Computed values

Task: estimate the HSE06+TS (on r2SCAN+rVV10's structures) result for NbPdTe₂ (space group P2₁/c) (scheme: MBD-FI, parts: layers).
Answer: exfoliation energy in HSE06+TS 31.8 meV/Å²